First-principles data

Q: What does MACE-MPA-0 (machine-learned potential) give for orthorhombic Mo<sub>3</sub>Al<sub>2</sub>GaSb<sub>3</sub> in Fmm2, No. 42?
A: The modulus of rigidity (Hill average) is 90.64 GPa, the VRH-averaged elastic modulus E is 227.7 GPa, the maximum phonon frequency at Γ (simulation cell) is 287.1 cm-1, the mixing enthalpy with respect to I4mm MoAlSb and I4mm MoGaSb is -1.793 meV per atom, the Voigt-Reuss-Hill Poisson ratio ν<sub>VRH</sub> is 0.256 and the isotropic aggregate V<sub>P</sub> is 5.771 km s⁻¹.

Task: estimate the PBEsol result for tetragonal La<sub>2</sub>CdAl<sub>7</sub> in P4mm, No. 99.
Answer: modulus of rigidity (Hill average) 30.86 GPa, VRH-averaged elastic modulus E 81.09 GPa, C11 94.29 GPa, C12 51.02 GPa, C13 63.92 GPa and C33 116.4 GPa

Task: estimate the PET-OMAD-S+D3(BJ) (machine-learned potential) result for monoclinic Ga<sub>2</sub>AlAs<sub>2</sub>P in Cm, No. 8.
Answer: modulus of rigidity (Hill average) 39.19 GPa, VRH-averaged elastic modulus E 100.3 GPa, maximum phonon frequency at Γ (simulation cell) 433.7 cm-1, mixing enthalpy with respect to Cmc21 Ga<sub>2</sub>AlP<sub>3</sub> and Cmc21 Ga<sub>2</sub>AlAs<sub>3</sub> 3.517 meV per atom, Voigt-Reuss-Hill Poisson ratio ν<sub>VRH</sub> 0.279 and H<sub>V</sub> (empirical estimate) 5.917 GPa

Task: estimate the PBEsol result for cubic Cd<sub>3</sub>Sn in Pm-3m, No. 221.
Answer: modulus of rigidity (Hill average) 7.77 GPa, VRH-averaged elastic modulus E 22.27 GPa, C11 73.34 GPa, C12 46.83 GPa, C44 5.35 GPa and direction-averaged Drude plasma frequency 9.453 eV